Simulation summary

Task: estimate the r2SCAN with HSE06 band edges result for Mo replacing Si in silicon carbodiimide nitride (Si₂CN₄) (Aea2) (remark: the carriers may be the host's own; a charge may not be stable).
Answer: lowest stable charge state -3 e